r2SCAN+rVV10 gives intermetallic Y₂Ir₂MgAl (Pmma) ((2+2) SL) a DOS near E_F (about ±0.4 eV) of 0.590 states/eV per atom.
PBE+D3(BJ) gives NaCuIn2I8 (P3m1) (2 + 2 superlattice) a DOS near E_F (about ±0.4 eV) of 0.753 states/eV per atom, a spin polarisation of the electronic states near the Fermi level of -3.98 % and a maximum local spin moment of 0.114 μB.
r2SCAN predicts that hafnium titanium niobium nitride (HfTiNb₂N₄) (P2/m) has a DOS near E_F (about ±0.4 eV) of 0.397 states/eV per atom.
r2SCAN predicts that Hf2CN (P-6m2) has a DOS near E_F (about ±0.4 eV) of 0.223 states/eV per atom.
r2SCAN gives WMoSi₂C₄ (P3m1) ((2+2) SL) a DOS near E_F (about ±0.4 eV) of 0.393 states/eV per atom.
LDA gives Zr₄CN₃ (C2/m) a DOS near E_F (about ±0.4 eV) of 0.296 states/eV per atom.
r2SCAN gives YNiCo (Imma) a DOS near E_F (about ±0.4 eV) of 0.748 states/eV per atom, a spin polarisation of the electronic states near the Fermi level of -46.76 % and a maximum local spin moment of 1.345 μB.
r2SCAN gives hafnium carbide (Hf₂C) (P4₂/mnm) a DOS near E_F (about ±0.4 eV) of 0.492 states/eV per atom.
LDA predicts that In2NSb (P-4m2) has a DOS near E_F (about ±0.4 eV) of 0.445 states/eV per atom.
PBE predicts that platinum nickel germanide (PtNiGe₂) (Pmc2₁) has a DOS near E_F (about ±0.4 eV) of 0.307 states/eV per atom.
r2SCAN predicts that TiWAl2Co2 (Imm2) (1 + 1 superlattice) has a DOS near E_F (about ±0.4 eV) of 1.076 states/eV per atom.
PBEsol predicts that Th2Sn3Bi3 (R-3m) (1 + 1 superlattice) has a DOS near E_F (about ±0.4 eV) of 0.593 states/eV per atom.
r2SCAN predicts that Fe2PtB3 (Cmcm) (remark: not the ground state; doubtful: the average over energy may be far from the value at the Fermi level itself, and can even change the other way) has a DOS near E_F (about ±0.4 eV) of 0.491 states/eV per atom and a spin polarisation of the electronic states near the Fermi level of -37.57 %.
PBE predicts that B1 HfN has a DOS near E_F (about ±0.4 eV) of 0.282 states/eV per atom.
LAK predicts that Pd4SnPbGe2 (Pm) (1 + 1 superlattice) has a DOS near E_F (about ±0.4 eV) of 0.276 states/eV per atom.
PBE predicts that NbTaCS (Imm2) (remark: doubtful: the average over energy may be far from the value at the Fermi level itself, and can even change the other way) has a DOS near E_F (about ±0.4 eV) of 0.180 states/eV per atom.
vdW-DF-cx predicts that NaCl-type HfC has a DOS near E_F (about ±0.4 eV) of 0.151 states/eV per atom.
LDA gives titanium vanadium oxide (TiVO₄) (P4̄2₁m) ((2+2) SL) a DOS near E_F (about ±0.4 eV) of 0.408 states/eV per atom, a spin polarisation of the electronic states near the Fermi level of 74.60 % and a maximum local spin moment of 0.712 μB.
r2SCAN predicts that intermetallic MnNi₃Al₄ (P4/mmm) has a DOS near E_F (about ±0.4 eV) of 0.441 states/eV per atom, a spin polarisation of the electronic states near the Fermi level of -0.76 % and a maximum local spin moment of 2.710 μB.
r2SCAN predicts that PtTiSe₂Te₂ (P3m1) ((1+1) SL) (remark: doubtful) has a DOS near E_F (about ±0.4 eV) of 0.326 states/eV per atom.
MS2 predicts that intermetallic MnFe₂Ni (Pmmm) has a DOS near E_F (about ±0.4 eV) of 0.632 states/eV per atom, a spin polarisation of the electronic states near the Fermi level of 11.55 % and a maximum local spin moment of 3.344 μB.
r2SCAN gives titanium molybdenum selenide (TiMoSe₄) (P6̄m2) a DOS near E_F (about ±0.4 eV) of 0.280 states/eV per atom.
PW91 gives iron tungsten silicide (FeWSi₂) (Amm2) a DOS near E_F (about ±0.4 eV) of 0.617 states/eV per atom, a spin polarisation of the electronic states near the Fermi level of -12.85 % and a maximum local spin moment of 0.990 μB.
PBEsol predicts that AlGa₃N₂SbP (Cm) ((1+1) SL) has a DOS near E_F (about ±0.4 eV) of 0.194 states/eV per atom.
PBEsol predicts that Ta₃AsP₂ (Imm2) has a DOS near E_F (about ±0.4 eV) of 0.192 states/eV per atom.
LAK gives LiSc (P4/nmm) (2 + 2 superlattice) a DOS near E_F (about ±0.4 eV) of 1.145 states/eV per atom.
PBE gives V4Ga2PN (P-3m1) (1 + 1 superlattice) a DOS near E_F (about ±0.4 eV) of 0.826 states/eV per atom.
LDA predicts that HfZrV2Si2Ge2 (Pmm2) (1 + 1 superlattice) has a DOS near E_F (about ±0.4 eV) of 0.769 states/eV per atom.
PBEsol predicts that NiCoAsP (P3̄m1) ((4+4) SL) has a DOS near E_F (about ±0.4 eV) of 0.624 states/eV per atom.
r2SCAN+rVV10 gives MnP-type PdGe (Pnma) a DOS near E_F (about ±0.4 eV) of 0.269 states/eV per atom.
PBEsol predicts that intermetallic Au₂Pd₃ (Immm) (remark: doubtful) has a DOS near E_F (about ±0.4 eV) of 0.925 states/eV per atom.
PBEsol predicts that intermetallic CrFe (P4/mmm) ((3+3) SL) has a DOS near E_F (about ±0.4 eV) of 0.917 states/eV per atom, a spin polarisation of the electronic states near the Fermi level of 6.27 %, a maximum local spin moment of 2.411 μB, an intraband plasma frequency ω_p (isotropic average) of 4.193 eV, an in-plane Drude plasma frequency of 4.365 eV and a Drude plasma frequency for light polarized along c of 3.826 eV.